First-principles data

* PSc2Tl in No. 166: r²SCAN+rVV10 modulus of rigidity (G) 41 GPa, E 105 GPa
* B2O5SrZn in No. 5: r²SCANh theoretical smallest direct band-gap energy Eg,dir 5.70 eV, crystal density 3.99 g/cm³, E_hull (compound itself excluded from the hull) 26 meV atom⁻¹
* Cl10MgO6P4 in No. 2: HSE06 theoretical bandgap 5.49 eV
* MgZr3Tc2 in P4/mmm: r2SCAN E_f -0.30 eV/atom